Relaxed structures from a DFT study of atomic F adsorbed on Si-terminated NbSi2(10-12) precovered with 16.3 F per nm²

They can include metastable forms and reference structures, such as a clean host or a free molecule. Learned potentials proposed many of the starting structures, and made any amorphous part.

A slab (F26Nb27Si60), relaxed in rev-vdW-DF2 with the first 45 atoms held:
113
Lattice="14.3393 0 0 -4.658 10.7008 0 0 0 22.5" pbc="T T F"
Si 10.837 1.617 6
Si 6.56 2.243 6.037
Si -0.275 5.184 6
Si 9.787 5.81 6.037
Si 2.952 8.751 6
Si -1.325 9.377 6.037
Si 13.782 0.504 6.487
Si 2.67 4.071 6.487
Si 5.897 7.638 6.487
Nb 8.364 0.541 6.881
Si 4.105 1.081 6.863
Nb 11.592 4.108 6.881
Si 7.332 4.648 6.863
Nb 0.479 7.674 6.881
Si 10.559 8.215 6.863
Nb 0.284 2.986 7.313
Nb 3.511 6.553 7.313
Nb 6.738 10.12 7.313
Nb 1.702 0.082 7.744
Nb 4.929 3.648 7.744
Nb 8.156 7.215 7.744
Si 9.119 3.031 7.763
Si -1.993 6.598 7.763
Si 1.234 10.165 7.763
Si 12.238 1.901 8.138
Si 1.126 5.468 8.138
Si 4.353 9.035 8.138
Si 6.803 2.023 8.588
Si 2.526 2.649 8.626
Si 10.03 5.59 8.588
Si 5.753 6.216 8.626
Si -1.082 9.157 8.588
Si 8.981 9.783 8.626
Si 9.748 0.911 9.076
Si -1.364 4.478 9.076
Si 1.863 8.045 9.076
Nb 4.331 0.947 9.47
Si 0.071 1.487 9.451
Nb 7.558 4.514 9.47
Si 3.298 5.054 9.451
Nb 10.785 8.081 9.47
Si 6.525 8.621 9.451
Nb 10.589 3.393 9.901
Nb -0.523 6.96 9.901
Nb 2.704 10.526 9.901
Nb 11.985 0.506 10.325
Si 5.113 3.395 10.341
Nb 0.887 4.061 10.341
Si 8.319 6.999 10.344
Nb 4.095 7.623 10.36
Si -2.754 10.561 10.383
Si 11.394 5.874 10.738
Si 8.197 2.309 10.776
Si 0.305 9.435 10.778
Si 1.671 6.492 11.031
Si 9.26 9.612 11.123
Si 2.81 2.427 11.244
Si 6.013 6.072 11.216
Si 4.939 10.19 11.213
Si 12.82 3.08 11.255
Si 5.745 1.341 11.702
Si 8.954 4.933 11.651
Si -2.148 8.466 11.661
Nb 3.602 4.913 11.937
Nb 0.377 1.346 11.974
Nb 6.806 8.535 11.979
Si 10.324 1.924 12.125
Si -0.858 5.521 12.106
Si 2.392 9.276 12.129
Nb 6.67 3.846 12.433
Nb 9.849 7.42 12.405
Nb 3.489 0.237 12.555
Si 12.481 0.656 12.901
Nb 11.135 4.457 12.902
Nb 0.079 7.925 12.888
Nb 7.984 0.835 12.954
Si 1.135 4.415 13.005
Si 2.742 7.141 12.984
F 4.546 3.799 13.607
F 7.747 7.285 13.571
F 0.535 2.958 13.666
F 5.402 8.443 13.693
F 7.417 9.887 13.659
F 9.778 9.019 14.087
Si -3.931 10.594 14.058
Si 3.917 2.226 14.228
Si 11.865 2.414 14.206
Si 7.014 5.782 14.21
Si 4.477 9.659 14.44
Si -2.95 6.872 14.547
F -2.402 10.101 14.507
Si 8.069 3.261 14.6
F -1.411 7.561 14.56
F 6.552 0.305 14.749
F 9.56 4.041 14.651
Si 1.695 5.885 14.743
Si 0.349 10.373 14.66
F 5.609 6.23 14.831
F 8.735 1.741 14.885
F 0.801 8.768 14.871
F 11.867 5.337 14.966
F 2.665 2.779 15.067
F 5.084 2.299 15.345
F 3.528 8.687 15.316
F 0.187 0.442 15.463
F 8.001 5.932 15.474
F 5.525 10.191 15.527
F 2.962 5.486 15.635
F 11.477 2.138 15.739
F 0.579 6.184 15.855
F 10.845 7.414 15.943
F 7.476 3.448 16.07
F -0.227 10.574 16.137

A slab (F26Nb27Si60), relaxed in rev-vdW-DF2 with the first 45 atoms held:
113
Lattice="14.3393 0 0 -4.658 10.7008 0 0 0 22.5" pbc="T T F"
Si 10.837 1.617 6
Si 6.56 2.243 6.037
Si -0.275 5.184 6
Si 9.787 5.81 6.037
Si 2.952 8.751 6
Si -1.325 9.377 6.037
Si 13.782 0.504 6.487
Si 2.67 4.071 6.487
Si 5.897 7.638 6.487
Nb 8.364 0.541 6.881
Si 4.105 1.081 6.863
Nb 11.592 4.108 6.881
Si 7.332 4.648 6.863
Nb 0.479 7.674 6.881
Si 10.559 8.215 6.863
Nb 0.284 2.986 7.313
Nb 3.511 6.553 7.313
Nb 6.738 10.12 7.313
Nb 1.702 0.082 7.744
Nb 4.929 3.648 7.744
Nb 8.156 7.215 7.744
Si 9.119 3.031 7.763
Si -1.993 6.598 7.763
Si 1.234 10.165 7.763
Si 12.238 1.901 8.138
Si 1.126 5.468 8.138
Si 4.353 9.035 8.138
Si 6.803 2.023 8.588
Si 2.526 2.649 8.626
Si 10.03 5.59 8.588
Si 5.753 6.216 8.626
Si -1.082 9.157 8.588
Si 8.981 9.783 8.626
Si 9.748 0.911 9.076
Si -1.364 4.478 9.076
Si 1.863 8.045 9.076
Nb 4.331 0.947 9.47
Si 0.071 1.487 9.451
Nb 7.558 4.514 9.47
Si 3.298 5.054 9.451
Nb 10.785 8.081 9.47
Si 6.525 8.621 9.451
Nb 10.589 3.393 9.901
Nb -0.523 6.96 9.901
Nb 2.704 10.526 9.901
Nb 11.983 0.52 10.267
Si 5.12 3.393 10.343
Nb 0.893 4.066 10.315
Si 8.317 6.992 10.351
Nb 4.097 7.619 10.365
Si -2.779 10.568 10.409
Si 8.22 2.298 10.785
Si 11.393 5.868 10.759
Si 0.308 9.435 10.78
Si 1.677 6.498 11.03
Si 2.79 2.408 11.234
Si 12.836 3.058 11.19
Si 6.012 6.039 11.191
Si 9.209 9.623 11.178
Si 4.94 10.188 11.21
Si 5.759 1.328 11.704
Si 8.98 4.92 11.66
Si -2.152 8.459 11.666
Nb 3.613 4.915 11.931
Nb 0.292 1.358 12.022
Nb 6.812 8.578 11.986
Si 10.388 1.843 12.086
Si -0.84 5.49 12.101
Si 2.404 9.259 12.121
Nb 6.694 3.831 12.434
Nb 9.848 7.408 12.407
Nb 3.494 0.23 12.547
Si 12.313 0.264 12.826
Nb 8.009 0.806 12.949
Nb 11.166 4.357 12.895
Nb 0.077 7.911 12.881
Si 1.204 4.474 12.979
Si 2.747 7.132 12.999
F 0.763 2.924 13.536
F 4.551 3.798 13.603
F 7.757 7.311 13.561
F 5.483 8.443 13.713
F 9.732 8.982 14.107
Si -3.989 10.563 14.112
Si 3.956 2.217 14.231
Si 7.088 5.773 14.187
Si 12.272 2.449 14.337
F -2.42 10.088 14.448
Si -2.957 6.826 14.517
F -1.41 7.506 14.538
Si 4.515 9.629 14.456
Si 8.106 3.226 14.6
F 9.648 3.906 14.606
F 6.558 0.244 14.74
Si 0.345 10.351 14.651
Si 1.722 5.875 14.779
F 8.68 1.679 14.899
F 11.865 5.284 14.924
F 5.724 6.215 14.893
F 0.769 8.74 14.873
F 2.734 2.745 15.123
F 3.523 8.617 15.248
F 5.173 2.287 15.297
F -0.878 2.892 15.324
F 11.327 1.694 15.393
F 8.169 5.895 15.38
F 0.196 0.313 15.568
F 5.523 10.063 15.614
F 2.997 5.468 15.653
F 0.612 6.192 15.886
F 10.858 7.352 15.927
F 7.553 3.477 16.076
F -0.241 10.578 16.12

A slab (F26Nb27Si60), relaxed in rev-vdW-DF2 with the first 45 atoms held:
113
Lattice="14.3393 0 0 -4.658 10.7008 0 0 0 22.5" pbc="T T F"
Si 10.837 1.617 6
Si 6.56 2.243 6.037
Si -0.275 5.184 6
Si 9.787 5.81 6.037
Si 2.952 8.751 6
Si -1.325 9.377 6.037
Si 13.782 0.504 6.487
Si 2.67 4.071 6.487
Si 5.897 7.638 6.487
Nb 8.364 0.541 6.881
Si 4.105 1.081 6.863
Nb 11.592 4.108 6.881
Si 7.332 4.648 6.863
Nb 0.479 7.674 6.881
Si 10.559 8.215 6.863
Nb 0.284 2.986 7.313
Nb 3.511 6.553 7.313
Nb 6.738 10.12 7.313
Nb 1.702 0.082 7.744
Nb 4.929 3.648 7.744
Nb 8.156 7.215 7.744
Si 9.119 3.031 7.763
Si -1.993 6.598 7.763
Si 1.234 10.165 7.763
Si 12.238 1.901 8.138
Si 1.126 5.468 8.138
Si 4.353 9.035 8.138
Si 6.803 2.023 8.588
Si 2.526 2.649 8.626
Si 10.03 5.59 8.588
Si 5.753 6.216 8.626
Si -1.082 9.157 8.588
Si 8.981 9.783 8.626
Si 9.748 0.911 9.076
Si -1.364 4.478 9.076
Si 1.863 8.045 9.076
Nb 4.331 0.947 9.47
Si 0.071 1.487 9.451
Nb 7.558 4.514 9.47
Si 3.298 5.054 9.451
Nb 10.785 8.081 9.47
Si 6.525 8.621 9.451
Nb 10.589 3.393 9.901
Nb -0.523 6.96 9.901
Nb 2.704 10.526 9.901
Nb 11.983 0.505 10.259
Nb 0.873 4.082 10.342
Si 8.307 6.98 10.345
Si 5.122 3.407 10.38
Nb 4.095 7.624 10.396
Si -2.769 10.56 10.395
Si 11.434 5.892 10.714
Si 8.173 2.312 10.779
Si 0.336 9.424 10.826
Si 1.661 6.553 11.105
Si 9.236 9.6 11.123
Si 2.758 2.397 11.168
Si 12.884 3.121 11.183
Si 5.965 5.982 11.242
Si 4.944 10.161 11.226
Si 8.936 4.93 11.645
Si 5.758 1.319 11.675
Si -2.108 8.484 11.67
Nb 0.281 1.343 12.028
Nb 3.543 4.878 11.966
Nb 6.815 8.533 11.987
Si 10.349 1.828 12.077
Si -0.814 5.499 12.123
Si 2.466 9.193 12.106
Nb 9.87 7.413 12.378
Nb 3.435 0.23 12.51
Nb 6.69 3.806 12.53
Si 12.436 0.031 12.783
Nb 11.128 4.459 12.824
Nb 8.024 0.814 12.933
Nb 0.15 7.889 12.962
Si 1.287 4.345 13.088
Si 2.917 7.115 13.133
Si 12.391 2.262 13.501
F 7.807 7.295 13.546
F 0.837 2.787 13.688
F 5.685 8.622 13.905
F 3.304 1.902 14.104
Si 3.926 3.493 14.106
F 9.832 8.942 14.127
Si -3.955 10.542 14.107
Si 7.148 5.767 14.226
F 5.489 2.974 14.435
F -2.366 10.147 14.444
Si 11.35 6.779 14.53
F 3.502 7.652 14.542
Si 4.877 9.984 14.52
Si 8.22 3.243 14.61
F 9.781 3.841 14.597
F -1.511 7.566 14.585
Si 0.4 10.479 14.585
F 6.601 0.408 14.673
Si 0.909 5.915 14.778
F 8.742 1.686 14.931
F 11.799 5.21 14.859
F 10.871 0.07 15.027
F 5.879 6.274 15.048
F 0.774 8.9 14.97
F 12.654 2.4 15.081
F 8.335 5.867 15.323
F 0.226 0.323 15.548
F 3.477 3.887 15.583
F -0.3 5.505 15.754
F 2.058 6.106 15.876
F 10.778 7.23 15.944
F 4.264 9.579 15.935
F 4.492 0.298 15.982
F 7.652 3.499 16.083

A slab (F25Nb27Si60), relaxed in rev-vdW-DF2 with the first 45 atoms held:
112
Lattice="14.3393 0 0 -4.658 10.7008 0 0 0 22.5" pbc="T T F"
Si 10.837 1.617 6
Si 6.56 2.243 6.037
Si -0.275 5.184 6
Si 9.787 5.81 6.037
Si 2.952 8.751 6
Si -1.325 9.377 6.037
Si 13.782 0.504 6.487
Si 2.67 4.071 6.487
Si 5.897 7.638 6.487
Nb 8.364 0.541 6.881
Si 4.105 1.081 6.863
Nb 11.592 4.108 6.881
Si 7.332 4.648 6.863
Nb 0.479 7.674 6.881
Si 10.559 8.215 6.863
Nb 0.284 2.986 7.313
Nb 3.511 6.553 7.313
Nb 6.738 10.12 7.313
Nb 1.702 0.082 7.744
Nb 4.929 3.648 7.744
Nb 8.156 7.215 7.744
Si 9.119 3.031 7.763
Si -1.993 6.598 7.763
Si 1.234 10.165 7.763
Si 12.238 1.901 8.138
Si 1.126 5.468 8.138
Si 4.353 9.035 8.138
Si 6.803 2.023 8.588
Si 2.526 2.649 8.626
Si 10.03 5.59 8.588
Si 5.753 6.216 8.626
Si -1.082 9.157 8.588
Si 8.981 9.783 8.626
Si 9.748 0.911 9.076
Si -1.364 4.478 9.076
Si 1.863 8.045 9.076
Nb 4.331 0.947 9.47
Si 0.071 1.487 9.451
Nb 7.558 4.514 9.47
Si 3.298 5.054 9.451
Nb 10.785 8.081 9.47
Si 6.525 8.621 9.451
Nb 10.589 3.393 9.901
Nb -0.523 6.96 9.901
Nb 2.704 10.526 9.901
Nb 11.982 0.5 10.326
Si 5.111 3.405 10.341
Nb 0.89 4.062 10.338
Si 8.31 7.011 10.33
Nb 4.094 7.629 10.345
Si -2.757 10.584 10.383
Si 11.431 5.844 10.707
Si 8.201 2.309 10.773
Si 0.335 9.451 10.808
Si 1.669 6.508 11.037
Si 9.251 9.61 11.12
Si 2.796 2.425 11.246
Si 6.003 6.083 11.223
Si 4.939 10.182 11.212
Si 12.811 3.057 11.265
Si 8.956 4.95 11.627
Si -2.083 8.498 11.638
Si 5.755 1.349 11.694
Nb 0.365 1.323 11.97
Nb 3.576 4.903 11.957
Nb 6.812 8.544 11.978
Si 10.334 1.903 12.125
Si 2.469 9.246 12.102
Si -0.828 5.504 12.171
Nb 9.871 7.417 12.341
Nb 6.683 3.852 12.425
Nb 3.501 0.256 12.568
Si 12.473 0.663 12.923
Nb 7.996 0.837 12.948
Nb 11.117 4.421 12.898
Nb 0.149 7.946 12.941
Si 1.194 4.287 12.989
Si 2.791 7.125 12.977
F 4.589 3.812 13.597
F 7.767 7.272 13.554
F 0.585 2.841 13.673
Si -2.37 6.749 13.702
F 5.428 8.454 13.705
F 7.471 9.866 13.668
Si -3.954 10.524 14.047
F 9.905 8.895 14.115
Si 3.931 2.267 14.248
Si 7.019 5.789 14.211
Si 11.879 2.42 14.251
Si 4.502 9.675 14.445
F -2.385 10.216 14.516
Si 8.073 3.265 14.595
F 9.555 4.055 14.631
F 6.575 0.356 14.738
Si 1.151 5.935 14.652
F -1.454 7.772 14.653
Si 0.378 10.406 14.665
F 5.605 6.221 14.824
F 8.751 1.753 14.881
F 11.684 5.613 14.909
F 0.88 8.825 14.914
F 2.709 2.892 15.085
F 3.56 8.719 15.335
F 0.107 0.337 15.444
F 5.102 2.332 15.362
F 7.994 5.947 15.482
F 5.565 10.224 15.511
F -0.048 5.66 15.697
F 2.412 5.941 15.653
F 11.498 2.141 15.783
F 7.485 3.455 16.067
F -0.21 10.619 16.137
